DFT results

PBE+D3(BJ) run on 3R-molybdenum(IV) selenide, two-dimensional crystal, 1-layer finished: ionisation energy = 5.28 eV